First-principles data

CuMn2O6 (P-31m) was studied in r2SCAN+U, where its nearest-neighbour Mn–O distance equals 1.87 Å and its nearest-neighbour Cu–O distance equals 2.02 Å.

Within r2SCAN+rVV10, KBaAsS4 (P21/m) is found to have a nearest-neighbour As–S distance of 2.15 Å, a nearest-neighbour Ba–S distance of 3.13 Å and a nearest-neighbour K–S distance of 3.24 Å.

CrIrAl2 (Fm-3m) was studied in r2SCAN, where its nearest-neighbour Cr–Al distance equals 2.61 Å and its nearest-neighbour Ir–Al distance equals 2.61 Å.

Within r2SCAN, ScMoC2 (R-3m) is found to have a nearest-neighbour Mo–C distance of 2.18 Å and a nearest-neighbour Sc–C distance of 2.29 Å.

Within r2SCAN, Ca5GaGe2 (I4/mcm) is found to have a shortest Ge–Ge bond length of 2.55 Å, a nearest-neighbour Ca–Ge distance of 3.09 Å and a nearest-neighbour Ca–Ga distance of 3.30 Å.

Within r2SCAN, TlVO2(SO4)·3H2O (P21) is found to have a nearest-neighbour H–O distance of 0.97 Å, a nearest-neighbour S–O distance of 1.45 Å, a nearest-neighbour V–O distance of 1.61 Å and a nearest-neighbour Tl–O distance of 2.89 Å.

LaP5O14 (P1) was studied in r2SCAN, where its nearest-neighbour P–O distance equals 1.46 Å and its nearest-neighbour La–O distance equals 2.42 Å.

Ga2AmCl8 (P2/c) was studied in r2SCAN+rVV10, where its nearest-neighbour Ga–Cl distance equals 2.19 Å and its nearest-neighbour Am–Cl distance equals 2.97 Å.

CsAgBrF (P63mc) was studied in r2SCAN+rVV10, where its nearest-neighbour Ag–F distance equals 2.25 Å, its nearest-neighbour Ag–Br distance equals 2.72 Å and its nearest-neighbour Cs–F distance equals 2.78 Å.

MnPdO6 (P1) was studied in r2SCAN+rVV10, where its nearest-neighbour Mn–O distance equals 1.66 Å and its nearest-neighbour Pd–O distance equals 1.91 Å.

Fr2Na3I5 (C2/m) was studied in r2SCAN+rVV10, where its nearest-neighbour Na–I distance equals 3.08 Å and its nearest-neighbour Fr–I distance equals 3.83 Å.

Within r2SCAN, Co3Ge2 (R-3m) is found to have a nearest-neighbour Co–Ge distance of 2.39 Å.

Ba3Ni2O6 (I4/mmm) was studied in r2SCAN+U, where its nearest-neighbour Ni–O distance equals 1.92 Å and its nearest-neighbour Ba–O distance equals 2.71 Å.

Ba2Pt4In3Ge (P-4m2) was studied in r2SCAN, where its nearest-neighbour Pt–Ge distance equals 2.66 Å, its nearest-neighbour Pt–In distance equals 2.66 Å and its nearest-neighbour Ba–Pt distance equals 3.48 Å.

La2IrSn2 (C2/m) was studied in r2SCAN, where its nearest-neighbour Ir–Sn distance equals 2.70 Å and its nearest-neighbour La–Ir distance equals 2.99 Å.

Within r2SCAN, Ca3MgAg (P21/m) is found to have a shortest Ag–Ag bond length of 2.86 Å, a nearest-neighbour Ca–Ag distance of 3.02 Å and a nearest-neighbour Ca–Mg distance of 3.36 Å.

Na14Zn2S9 (P-3) was studied in r2SCAN, where its nearest-neighbour Zn–S distance equals 2.40 Å and its nearest-neighbour Na–S distance equals 2.74 Å.

Within r2SCAN, ZnNpO4 (Cmmm) is found to have a nearest-neighbour Np–O distance of 1.91 Å and a nearest-neighbour Zn–O distance of 1.97 Å.

La2Pd3Zn4In (P-4m2) was studied in r2SCAN, where its nearest-neighbour Pd–Zn distance equals 2.55 Å, its nearest-neighbour Zn–In distance equals 2.66 Å and its nearest-neighbour La–Pd distance equals 3.22 Å.

KPaSb2 (R-3m) was studied in r2SCAN+rVV10, where its nearest-neighbour Pa–Sb distance equals 3.06 Å and its nearest-neighbour K–Sb distance equals 3.56 Å.

Within r2SCAN, La8InAl7O24 (Pm-3m) is found to have a nearest-neighbour Al–O distance of 1.79 Å, a nearest-neighbour In–O distance of 2.04 Å and a nearest-neighbour La–O distance of 2.68 Å.

Pd8CuSb2 (Immm) was studied in r2SCAN, where its nearest-neighbour Pd–Cu distance equals 2.65 Å and its nearest-neighbour Pd–Sb distance equals 2.65 Å.

AgAu2 (I4/mmm) was studied in r2SCAN, where its shortest Ag–Ag bond length equals 2.89 Å and its shortest Au–Au bond length equals 2.89 Å.

Within r2SCAN, La3IrPt2Zn3 (P-62m) is found to have a nearest-neighbour Ir–Zn distance of 2.64 Å, a nearest-neighbour Pt–Zn distance of 2.95 Å and a nearest-neighbour La–Ir distance of 3.02 Å.

Within r2SCAN+rVV10, Ba3Pd2As2 (Immm) is found to have a nearest-neighbour Pd–As distance of 2.55 Å, a nearest-neighbour Ba–Pd distance of 3.08 Å and a nearest-neighbour Ba–As distance of 3.41 Å.

Within r2SCAN, TlAg6F12 (R-3) is found to have a nearest-neighbour Tl–F distance of 2.17 Å and a nearest-neighbour Ag–F distance of 2.18 Å.

Within r2SCAN+rVV10, LiBiBr4 (C2/m) is found to have a nearest-neighbour Li–Br distance of 2.76 Å and a nearest-neighbour Bi–Br distance of 2.82 Å.

Rb2K3InBr6 (C2/m) was studied in r2SCAN+rVV10, where its nearest-neighbour K–Br distance equals 3.25 Å, its nearest-neighbour In–Br distance equals 3.33 Å and its nearest-neighbour Rb–Br distance equals 3.37 Å.

La4Sc (I4/mmm) was studied in r2SCAN, where its nearest-neighbour La–Sc distance equals 3.57 Å and its shortest La–La bond length equals 3.71 Å.

ScZrCd6 (P-6m2) was studied in r2SCAN, where its shortest Cd–Cd bond length equals 3.04 Å, its nearest-neighbour Sc–Cd distance equals 3.04 Å and its nearest-neighbour Zr–Cd distance equals 3.04 Å.

ScPuO5 (C2/c) was studied in r2SCAN, where its nearest-neighbour Pu–O distance equals 1.87 Å and its nearest-neighbour Sc–O distance equals 2.05 Å.

Within r2SCAN, Sc2ZrRh3 (Cmmm) is found to have a nearest-neighbour Zr–Rh distance of 2.78 Å and a nearest-neighbour Sc–Rh distance of 2.80 Å.